First-principles data

We ran PBEsol on ZnCdTe2 (No. 115) and found that its volume is 31 Å³/atom.
We ran r2SCAN on MnAl4 (No. 87) (remark: doubtful) and found that its volume is 15 Å³/atom.